DFT results

Crystal, Symmetry, System, Functional, Remark, Conductance per unit width in the ballistic limit (Fermi energy shifted by -0.2 eV) [G₀/nm], Conductance per unit width in the ballistic limit (Fermi energy shifted by -0.1 eV) [G₀/nm], Conductance per unit width in the ballistic limit (Fermi energy shifted by +0.1 eV) [G₀/nm], Conductance per unit width in the ballistic limit (Fermi energy shifted by +0.2 eV) [G₀/nm]
rhodium metal, No. 225, "freestanding 0.67 nm (110) film, 5 layers of atoms, upper face decorated with ordered hydrogen adatoms (9.8 nm⁻²), J ∥ [001], T = 300 K", r²SCAN, "not checked against measurements; magnetic here, unlike the bulk, perhaps spuriously; functionals differ widely on its moments", 9.23, 9.84, 9.49, 9.89
molybdenum phosphide, No. 187, "freestanding 0.8 nm (0001) film, conduction along [11-20] at 300 K, ordered array of 5.5 oxygen adatoms per nm² on the upper face of 5 atomic layers ending in molybdenum on both sides", RPBE on rescaled r²SCAN geometries, not checked against measurements, 7.58, 7.14, 4.88, 4.40
tantalum phosphide, No. 109, "freestanding 0.66 nm (100) film, 4-atomic-layer film with current flowing along [010] at 300 K", r²SCAN, not checked against measurements, 3.40, 2.66, 2.39, 3.18
iridium, No. 225, "freestanding 0.68 nm (110) film, 5-atomic-layer film with current flowing along [001] at 300 K", RPBE on rescaled r²SCAN geometries, not checked against measurements; functionals differ widely on its moments, 11.3, 11.9, 12.4, 12.5